Simulation summary

| formula | system | method | remark | net Cu gain per ALD cycle at a substrate temperature of 200 °C [atoms/nm²] | net Cu gain per ALD cycle at a substrate temperature of 300 °C [atoms/nm²] |
|---|---|---|---|---|---|
| thermal ALD of copper on Cu(111) with [CuI]3 as the precursor and (CH3)2NNH2 as the co-reactant | doses: 10 Pa for 2 s then 100 Pa for 10 s, with 5 s purges | a mean-field microkinetic model on rev-vdW-DF2 (worse than guessing on published processes) | this model missed its lab check; growth may be false or begin too cold, as the functionals may put it too far downhill; no growth of Cu | 0.00 | 0.14 |